DFT results

Crystal & Space group & System & Functional & Remark & Result \\
\hline
Cd4Te3Se & Pmm2, No. 25 & Bi_Se defect & the study of a defect (r2SCAN+rVV10, against HSE06's band edges, with one trapped carrier's self-interaction removed) & - & defect formation energy E_f (EF at midgap, most favorable chemical potentials) 1.03 eV \\
Ge3Sb4O12 & I-43d, No. 220 & - & r²SCAN & - & mass per unit volume 5.07 g cm⁻³; formation energy ΔEcp relative to the most competing phases 8 meV/atom; E_coh 4.54 eV atom⁻¹ \\
Te2O3F2 & P-1 & - & r2SCAN+rVV10 & - & shear modulus of elasticity 25 GPa; modulus of elasticity in tension 60 GPa \\
pseudobrookite Sc2TiO5 & - & - & r2SCAN+rVV10 & - & net magnetization 0.00 Bohr magnetons per atom \\
Fe2Co13 & P-1, No. 2 & - & r²SCAN & - & current spin polarization P (majority minus minority) 68 %; minimum plasma energy ħω_p over all directions 6.48 eV; highest Drude plasma frequency along any direction 6.56 eV; resistivity scaling figure of merit ρ0 × λ 8.3 10⁻¹⁶ Ω m²; ρ × λ (best axis) 8.1 10⁻¹⁶ Ω m²; highest ρλ among the transport axes 8.5 10⁻¹⁶ Ω m² \\
Y24Al7IrO48 & P1, No. 1 & - & r²SCAN & - & theoretical E_gap 1.03 eV \\
Nb3Ni3C & Fd-3m, No. 227 & - & r²SCAN & - & net magnetization 0.18 Bohr magnetons per atom \\
Pt2Tl3 & R-3c, No. 167 & - & r²SCAN & - & mean atomic volume 24.9 Å^3/atom \\
Zr2TcRu & Fm-3m & - & r²SCAN & - & crystal elongation from the Wulff construction 1; ECS flatness 1; ⟨γ⟩_Wulff 2.552 J/m^2; energy of formation of a 5 nm nanocrystal -0.252 eV atom⁻¹; Wulff shape sphericity Ψ 0.98 \\
ZrTi4C5 & I4/m, No. 87 & - & r²SCAN & - & mean atomic volume 10.8 Å^3/atom \\
Cr12P7 & P-6, No. 174 & - & r2SCAN+rVV10 & - & mass per unit volume 5.86 g cm⁻³; formation energy ΔEcp relative to the most competing phases 24 meV/atom; E_coh 4.10 eV atom⁻¹; N(EF) 0.47 per eV per atom \\
Ca2Pd2Cd & Immm, No. 71 & V_Ca^0 defect & r²SCAN & - & vacancy-induced change in total magnetic moment 0.00 μB \\
Cu16Zn8SnGe7S32 & P-42m & - & r2SCANh & - & enthalpy of formation -0.60 eV atom⁻¹ \\
Zr3N2 (01-15) & R-3m, No. 166 & - & r²SCAN & - & r2SCAN E_ads(H2O, molecular) -0.79 eV \\
Pd5AgP (111) & P4/mmm, No. 123 & - & r²SCAN & - & workfunction 4.91 eV \\
Ti3Re2Tl & P4/mmm, No. 123 & - & r²SCAN & - & mean atomic volume 16.5 Å^3/atom \\
Ti3Sn7O20 & Cmmm & - & r²SCAN & - & crystal elongation from the Wulff construction 1.34; ECS flatness 1.061; fractional area of the dominant set of symmetry-equivalent faces on the Wulff polyhedron 37 %; ⟨γ⟩_Wulff 1.27 J/m^2; energy of formation of a 5 nm nanocrystal -2.154 eV atom⁻¹; Wulff shape sphericity Ψ 0.90 \\
Mg4O3(OH)2 & P-3m1, No. 164 & - & HSE & - & theoretical direct band gap 6.23 eV \\
Pt5Cu4Ge & P4/m & - & r²SCAN & - & enthalpy of formation -0.25 eV atom⁻¹ \\
Sr2Au3Hg & Cm, No. 8 & - & r2SCAN+rVV10 & - & K0 62 GPa \\
CaTi2N3 (010) & Immm, No. 71 & - & r²SCAN & - & adsorption energy E_ads of F at the r2SCAN level -2.274 eV \\
α-GaN & - & F_i defect & the study of a defect (r2SCAN, against HSE06's band edges) & - & defect formation energy E_f (EF at midgap, most favorable chemical potentials) 4.03 eV; interstitial E_f at EF = Eg/2 (elemental chemical potential) 0.25 eV \\
MnSb2Se4 & R-3m & - & r2SCAN+rVV10 & - & enthalpy of formation -0.45 eV atom⁻¹ \\
HfVAs & I4/mmm & (110) surface & r²SCAN & - & workfunction 3.68 eV \\
VMo3O6 & R3, No. 146 & Vac_O^0 defect, O-rich limit & r2SCAN+U & - & ΔEf 5.40 eV \\
Bi7Ge8SbTe20 & P3m1 & - & r2SCAN+D4 & - & mass per unit volume 6.93 g cm⁻³; formation energy ΔEcp relative to the most competing phases 42 meV/atom \\
LaZrSb & I4/mmm & - & r²SCAN & - & maximum atomic magnetic moment μ_max 0.21 μB; Js 0.00 T; absolute DOS spin polarization at EF 0.00 %; min(E_non-FM) − EFM -6 meV per magnetic atom \\
Heusler Ni2HfAl & Fm-3m & - & r²SCAN & - & K0 174 GPa \\
Y2Cd3In3 & Pmmm, No. 47 & - & r²SCAN & - & net magnetization 0.00 Bohr magnetons per atom \\
PdIn7V8O32 & P-1 & - & HSE & - & enthalpy of formation -2.04 eV atom⁻¹ \\
La2In (10-12) & P-6m2, No. 187 & - & r²SCAN & - & surface energy γ 0.83 J/m^2 \\
Cu3Mo2O8(OH)2 & P-1, No. 2 & - & r2SCAN+U & the magnetic order is undecided & net magnetization 0.00 Bohr magnetons per atom \\